Computed values

Q: What does r²SCAN give for non-crystalline Al0.53Mg0.47O1.1N0.11 (remark: a learned potential made the glass)?
A: The static dielectric constant is 9.43.

Q: What does r²SCAN give for non-crystalline HfO2-ZrO2 (molar ratio 62:38) (remark: a learned potential made the glass)?
A: The static dielectric constant is 19.8.

Q: What does r²SCAN give for non-crystalline SnO2–ZnO–WO3 (56 mol% SnO2, 29 mol% ZnO, 15 mol% WO3) (remark: a learned potential made the glass)?
A: The static dielectric constant is 14.2.

Q: What does r²SCAN give for amorphous Zr69Hf31 oxynitride with 45% N (remark: a learned potential made the glass)?
A: The static dielectric constant is 27.6.

Q: What does r²SCAN give for non-crystalline In2O3–SiO2 (66.7 mol% In2O3, 33.3 mol% SiO2) (remark: a learned potential made the glass)?
A: The static dielectric constant is 14.6.

Q: What does r²SCAN give for non-crystalline Hf0.8Zr0.11Mg0.09O1.06N0.57 (remark: a learned potential made the glass)?
A: The static dielectric constant is 23.3.

Q: What does r²SCAN give for non-crystalline Si0.77Ca0.09B0.08Zr0.06O0.31N1.04 (remark: a learned potential made the glass)?
A: The static dielectric constant is 8.96.

Task: estimate the r²SCAN result for non-crystalline ZnO-In2O3 (molar ratio 78:22) (remark: a learned potential made the glass).
Answer: static dielectric constant 13.8

Q: What does r²SCAN give for amorphous Sn35Zr28Zn21In16 oxide (remark: a learned potential made the glass)?
A: The static dielectric constant is 18.0.

Task: estimate the r²SCAN result for non-crystalline Al0.58Hf0.27Si0.15O0.68N0.68 (remark: a learned potential made the glass).
Answer: static dielectric constant 13.2

Q: What does r²SCAN give for amorphous Al75La25 oxide (remark: a learned potential made the glass)?
A: The static dielectric constant is 13.7.

Task: estimate the r²SCAN result for non-crystalline Hf0.89Al0.11O1.75N0.13 (remark: a learned potential made the glass).
Answer: static dielectric constant 19.6

Task: estimate the r²SCAN result for non-crystalline SiO2–MgO–Al2O3 (44.2 mol% SiO2, 39.5 mol% MgO, 16.3 mol% Al2O3) (remark: a learned potential made the glass).
Answer: static dielectric constant 7.24

Task: estimate the r²SCAN result for amorphous B53Al31Si16 oxide (remark: a learned potential made the glass).
Answer: static dielectric constant 4.75

Q: What does r²SCAN give for non-crystalline Al2O3–La2O3–Ta2O5 (49 mol% Al2O3, 36 mol% La2O3, 15 mol% Ta2O5) (remark: a learned potential made the glass)?
A: The static dielectric constant is 16.3.

Q: What does r²SCAN give for amorphous Ge25Sb20S55 (remark: a learned potential made the glass)?
A: The static dielectric constant is 13.9.